| formula | method | largest on-site spin moment [Bohr magnetons] |
|---|---|---|
| orthorhombic MnNiGe | GGA-PBE | 3.020 |